fluorinated monoclinic HfO2(001), with 7.6 bridging F per nm², then modified (added HF: 0.9 per nm²), recoil ejection of HfF from the surface, kick along the outward normal to the group HfF as a whole, which has 4 Hf-O and 2 Hf-F bonds to the surface and whose Hf lies 1.74 Å below the highest atom, 1.06 nm² cell at 0 K
functional: r2SCAN meta-GGA
average net atomic charge (Bader) per O atom bonded to it before the recoil is applied: -1.33 e